Calculated properties

the Nb-Ru-Ga compound Nb3Ru4Ga (R-3m) was studied in r²SCAN, where its reflectivity for light of wavelength 450 nm equals 58 %, its reflectivity for light of wavelength 550 nm equals 58 %, its reflectivity for light of wavelength 633 nm equals 58 % and its reflectivity for light of wavelength 650 nm equals 58 %.
Ta2VC2 (R-3m) was studied in r²SCAN, where its volume per atom equals 11.9 A^3/atom.